According to r2SCAN meta-GGA, the (110) facet of BaAlBO<sub>4</sub> (C2) has a surface formation energy of 0.6 J/m².